AgMnTiS4 in Imma, neutral Mn interstitial, 28-atom cell, from the pure elements
functional: r2SCAN meta-GGA
remark: doubtful: it includes the strain energy of another functional's geometry
formation energy: -0.10 eV

ScAg2GaS4 in I-4, neutral Ag interstitial, 32-atom cell, from the pure elements
functional: GGA-PBEsol
formation energy: 1.79 eV

Ti3WGeSi7 in P2, #3, neutral germanium-on-silicon antisite defect (site 7 of 7), 36-atom host supercell, chemical potentials taken from the elemental phases
functional: HSE06 hybrid DFT
remark: doubtful: it includes the strain energy of another functional's geometry
formation energy: 0.49 eV

FeZn2Al6 in P-62m, #189, neutral zinc-on-aluminum antisite defect (13-fold site), 27-atom host supercell, chemical potentials taken from the elemental phases
functional: GGA-PBEsol
formation energy: 0.26 eV